DFT-PBEsol run on InTi2N3 in P-3m1 finished: average DOS within approximately ±0.2 eV of the Fermi level = 0.297 states/eV per atom
r²SCAN+rVV10 run on Al5Mo in P6322, (10-10) surface, t_film = 4.3 Å finished: average DOS within approximately ±0.2 eV of the Fermi level = 0.613 states/eV per atom
optB88-vdW run on NiHfSi4 in R-3m finished: average DOS within approximately ±0.2 eV of the Fermi level = 0.330 states/eV per atom
DFT-PBE run on NiPdGe in Pmn21, (100) surface, t_film = 7.8 Å finished: average DOS within approximately ±0.2 eV of the Fermi level = 0.640 states/eV per atom
DFT-PBE run on NbWC in P3m1 finished: average DOS within approximately ±0.2 eV of the Fermi level = 0.357 states/eV per atom, Fermi velocity averaged over the Fermi surface = 6.379 10⁵ m/s
DFT-PBEsol run on PtRu3 in Imm2, (100) surface, t_film = 6.8 Å finished: average DOS within approximately ±0.2 eV of the Fermi level = 1.324 states/eV per atom
PBE+D4 run on Au (gold) in Fm-3m, (111) surface, t_film = 11.8 Å finished: average DOS within approximately ±0.2 eV of the Fermi level = 0.305 states/eV per atom
DFT-r2SCAN run on CoRuV2Ge2 in Pmn21, (100) surface, t_film = 9.4 Å finished: average DOS within approximately ±0.2 eV of the Fermi level = 0.881 states/eV per atom
PBE+D3(BJ) run on MoSnS2Se2 in Cm, two-dimensional structure, 1L (remark: doubtful: the k-mesh, or the interpolation on it, may be too coarse) finished: average DOS within approximately ±0.2 eV of the Fermi level = 0.308 states/eV per atom
DFT (LDA) run on Al3NiPt in P3m1, (11-20) surface, t_film = 8.2 Å finished: average DOS within approximately ±0.2 eV of the Fermi level = 0.339 states/eV per atom
DFT-r2SCAN run on Pb2GaHg2Pt in R-3m, (11-20) surface, t_film = 4.7 Å finished: average DOS within approximately ±0.2 eV of the Fermi level = 0.516 states/eV per atom
DFT-PBE run on WTaC in P3m1, (11-20) surface, t_film = 6.1 Å finished: average DOS within approximately ±0.2 eV of the Fermi level = 0.705 states/eV per atom
DFT-PBEsol run on Li2MgTl in Fm-3m, (110) surface, 4.7 Å film finished: average DOS within approximately ±0.2 eV of the Fermi level = 0.491 states/eV per atom
DFT-PBEsol run on AlCuCoTi in Pmm2 finished: average DOS within approximately ±0.2 eV of the Fermi level = 0.755 states/eV per atom, Fermi velocity averaged over the Fermi surface = 3.147 10⁵ m/s
DFT-PBEsol run on CsCl-type FeTi, (110) surface, t_film = 8.2 Å (remark: doubtful) finished: average DOS within approximately ±0.2 eV of the Fermi level = 0.960 states/eV per atom
DFT-r2SCAN run on Ta2VC3 in Immm, (001) surface, 18.5 Å film finished: average DOS within approximately ±0.2 eV of the Fermi level = 0.491 states/eV per atom